At the r²SCAN level, AlNbV2 in Fm-3m shows a shear modulus of 84.4 GPa, a Young's modulus of 212 GPa, a Poisson ratio of 0.25, a density of 5.94 g/cm³, a hydrostatic bulk modulus of 144 GPa and a universal anisotropy index of 0.68.

At the r2SCAN+U level, AlCa3FeO12SiZr2 in I-42d shows a shear modulus of 70.0 GPa, a Young's modulus of 178 GPa, a Poisson ratio of 0.28, a density of 4.08 g/cm³, a hydrostatic bulk modulus of 133 GPa and a universal anisotropy index of 0.13.

At the r²SCAN level, AuRuTa2 in I4/mmm shows a shear modulus of 66.1 GPa, a Young's modulus of 182 GPa, a Poisson ratio of 0.38, a density of 16.8 g/cm³, a hydrostatic bulk modulus of 244 GPa and a universal anisotropy index of 14.

According to r²SCAN, Ir3Ti4Zn in Fmmm has a shear modulus of 67.8 GPa, a Young's modulus of 183 GPa, a Poisson ratio of 0.35, a density of 11.6 g/cm³, a hydrostatic bulk modulus of 206 GPa and a universal anisotropy index of 0.53.

According to r²SCAN, Ag2PdSn in F-43m has a shear modulus of 18.2 GPa, a Young's modulus of 52.0 GPa, a Poisson ratio of 0.42, a density of 10.3 g/cm³, a hydrostatic bulk modulus of 114 GPa and a universal anisotropy index of 36.

According to r²SCAN, Al5ScTi2 in I4/mmm has a shear modulus of 80.9 GPa, a Young's modulus of 193 GPa, a Poisson ratio of 0.19, a density of 3.44 g/cm³, a hydrostatic bulk modulus of 104 GPa and a universal anisotropy index of 0.14.

At the r²SCAN level, GaO3Sc in P63cm shows a shear modulus of 92.1 GPa, a Young's modulus of 239 GPa, a Poisson ratio of 0.30, a density of 4.97 g/cm³, a hydrostatic bulk modulus of 198 GPa and a universal anisotropy index of 0.25.

According to r2SCAN+rVV10, C7H10F6O3 in P21 has a shear modulus of 5.3 GPa, a Young's modulus of 13.8 GPa, a Poisson ratio of 0.31, a density of 1.82 g/cm³, a hydrostatic bulk modulus of 11.2 GPa and a universal anisotropy index of 1.5.

According to r²SCAN, Au2Lu in I4/mmm has a shear modulus of 47.7 GPa, a Young's modulus of 126 GPa, a Poisson ratio of 0.33, a density of 15.9 g/cm³, a hydrostatic bulk modulus of 119 GPa and a universal anisotropy index of 0.93.

At the r²SCAN level, CsZn4P3 in P4/mmm shows a shear modulus of 28.1 GPa, a Young's modulus of 69.5 GPa, a Poisson ratio of 0.23, a density of 4.72 g/cm³, a hydrostatic bulk modulus of 42.2 GPa and a universal anisotropy index of 0.54.

According to r²SCAN, Ga3Y2 in Cmcm has a shear modulus of 56.5 GPa, a Young's modulus of 136 GPa, a Poisson ratio of 0.21, a density of 5.81 g/cm³, a hydrostatic bulk modulus of 75.8 GPa and a universal anisotropy index of 0.21.

According to r2SCAN+U, B2NiO6Pd in R-3 has a shear modulus of 97.1 GPa, a Young's modulus of 247 GPa, a Poisson ratio of 0.27, a density of 5.22 g/cm³, a hydrostatic bulk modulus of 174 GPa and a universal anisotropy index of 0.89.